Computed values

r2SCAN run on tetragonal Cs2AlF5 (P4/mmm) finished: theoretical hydrostatic band-gap deformation potential (∂Eg/∂ ln V) = -3.21 eV, band gap pressure coefficient = 119.3 meV per GPa, theoretical derivative of the smallest direct bandgap with respect to ln V = -3.91 eV